DFT results

| crystal | space group | system | theory | remark | result |
|---|---|---|---|---|---|
| Mg-Au-Sn compound MgAu4Sn | F-43m, no. 216 | - | DFT-PBE | - | mass density 12.63 g cm⁻³; average nearest-neighbour interatomic distance 2.941 Å; lattice parameter along the a axis 7.881 Å; avg. NN distance at the Au site (6 neighbors) 2.786 Å |
| ZnSiN2 (zinc silicon nitride) | P3m1, no. 156 | under 5 GPa | DFT (r2SCAN) | - | mass density 4.949 g cm⁻³; average nearest-neighbour interatomic distance 1.764 Å; shortest interatomic distance involving Zn 1.927 Å |
| ordered AlAs0.5Sb0.5 | Pmn2_1, no. 31 | - | DFT-PBEsol | - | mass density 4.010 g cm⁻³; lattice parameter along the a axis 4.192 Å; unit cell dimension c 5.896 Å; avg. NN distance at the Al site (4 neighbors) 2.567 Å |
| Au3VSe3S | R3m | - | DFT-PBE | - | mass density 6.920 g cm⁻³; average nearest-neighbour interatomic distance 2.404 Å; lattice parameter along the a axis 8.418 Å; unit cell dimension c 10.68 Å; avg. NN distance at the V site (4 neighbors) 2.398 Å |
| cadmium mercury zinc selenide (CdHgZnSe3) | P3m1, no. 156 | - | DFT (r2SCAN) | - | mass density 6.302 g cm⁻³; average nearest-neighbour interatomic distance 2.559 Å; lattice parameter along the a axis 4.229 Å; unit cell dimension c 20.94 Å; avg. NN distance at the Se site (4 neighbors) 2.602 Å |
| calcium zirconium ruthenium oxide (Ca2ZrRuO6) | P4/mmm, no. 123 | - | DFT-PBEsol | not the ground state | mass density 4.819 g cm⁻³; average nearest-neighbour interatomic distance 2.128 Å; lattice parameter along the a axis 3.989 Å; unit cell dimension c 7.979 Å; avg. NN distance at the Ca site (12 neighbors) 2.821 Å |
| B2NP | P-6m2, no. 187 | - | rVV10 | - | mass density 2.160 g cm⁻³; average nearest-neighbour interatomic distance 1.691 Å; lattice parameter along the a axis 2.929 Å; unit cell dimension c 6.890 Å; avg. NN distance at the P site (3 neighbors) 1.691 Å |
| silver lead phosphide (Ag4PbP10) | R3m, no. 160 | - | DFT-PBEsol | - | mass density 5.130 g cm⁻³; average nearest-neighbour interatomic distance 2.293 Å; lattice parameter along the a axis 7.533 Å; unit cell dimension c 18.74 Å; mean first-shell distance at the Ag site 2.428 Å |
| GaB2N2P | Imm2, no. 44 | - | DFT-PBEsol | - | mass density 2.921 g cm⁻³; average nearest-neighbour interatomic distance 1.602 Å; lattice parameter along the a axis 2.517 Å; length of lattice vector b 4.704 Å; unit cell dimension c 14.44 Å; mean first-shell distance at the Ga site 1.917 Å |
| ordered Cd0.25Mg0.75O | Pm, no. 6 | - | DFT-PBEsol | - | mass density 4.011 g cm⁻³; average nearest-neighbour interatomic distance 1.993 Å; lattice parameter along the a axis 5.293 Å; length of lattice vector b 3.333 Å; unit cell dimension c 5.852 Å; interaxial angle β in the conventional cell 90.36 degrees |
| SnPbZr2O6 | Pmm2 | - | DFT (r2SCAN) | - | mass density 6.906 g cm⁻³; average nearest-neighbour interatomic distance 2.115 Å; lattice parameter along the a axis 4.092 Å; length of lattice vector b 8.253 Å; unit cell dimension c 4.303 Å; avg. NN distance at the Sn site (4 neighbors) 2.329 Å |
| SnPbSTe | Pmn2_1, no. 31 | - | rev-vdW-DF2 | - | mass density 6.867 g cm⁻³; average nearest-neighbour interatomic distance 2.830 Å; lattice parameter along the a axis 4.336 Å; length of lattice vector b 11.95 Å; unit cell dimension c 4.532 Å; avg. NN distance at the Pb site (3 neighbors) 2.824 Å |